DFT results

baddeleyite-type HfO₂, S_O–Ba_Hf, charge +1, spin 1/2, on the O site with 3 Hf at a mean 2.08 Å, about C1 symmetry, nucleus: Hf with 7 O at 2.09 to 2.27 Å and 1 S at 2.54 Å, 2.54 Å from the atom with the most spin by r²SCAN on HSE06 geometries (remark: this charge is never the stable one) -> net spin on the atom (in its Voronoi cell) -0.001 electrons
4H-SiC, defect pair of a vanadium atom occupying a Si lattice site and a Be atom occupying a Si lattice site, 4H polytype, charge -2, spin 1/2, on the hexagonal site of Si and the quasi-cubic site of Si, about Cs symmetry, nucleus: Si with 4 C at 1.85 to 1.89 Å, 3.15 Å from the atom with the most spin, mean of 2 alike by r²SCAN on HSE06 geometries -> net spin on the atom (in its Voronoi cell) 0.008 electrons